Simulation summary

Formula; Symmetry; Method; Volume [A^3/atom]
Pt7Sn8OsS8; P1; r2SCAN; 19
Mg₂AlSbN₄; #31; HSE06; 12